Simulation summary

[vdW-DF] La5GaSe4 (I4/m, tetragonal): near-Fermi-level density of states (DOS, window half-width ≈ 0.2 eV) = 0.484 states/eV per atom